HSE06, of the electrons alone, at long wavelengths gives La4O5Te (#164) a birefringence of 0.037 and a refractive index of 2.244.
r²SCAN, of the electrons alone, at long wavelengths predicts that TlGaTe2 (#140) has a birefringence of 0.161 and a refractive index of 3.430.
HSE06, of the electrons alone, at long wavelengths gives Ca3PbF8 (#221) a birefringence of 0.000 and a refractive index of 1.533.
r²SCAN, of the electrons alone, at long wavelengths gives LiBTe2 (#122) a birefringence of 0.014 and a refractive index of 2.690.
r²SCAN, of the electrons alone, at long wavelengths predicts that Na2BiCuBr6 (#146) has a birefringence of 0.126 and a refractive index of 1.979.
HSE06+D3, of the electrons alone, at long wavelengths gives SbAs (#186) a birefringence of 1.051 and a refractive index of 3.051.
r²SCAN, of the electrons alone, at long wavelengths gives KLi2AlF6 (#44) a birefringence of 0.008 and a refractive index of 1.359.
HSE06, of the electrons alone, at long wavelengths predicts that RaCa2F6 (#71) has a birefringence of 0.004 and a refractive index of 1.476.
r²SCAN, of the electrons alone, at long wavelengths gives SnSO4 (#11) a birefringence of 0.078 and a refractive index of 1.828.
r²SCAN, of the electrons alone, at long wavelengths predicts that lithium sodalite (Li4Al3Si3O12Cl) has a birefringence of 0.000 and a refractive index of 1.540.
r²SCAN, of the electrons alone, at long wavelengths predicts that ordered Rb0.5Na0.5ZnP (#51) has a birefringence of 0.806 and a refractive index of 2.707.
r²SCAN, of the electrons alone, at long wavelengths predicts that NaPb2Br5 (C2/c) has a birefringence of 0.060 and a refractive index of 2.219.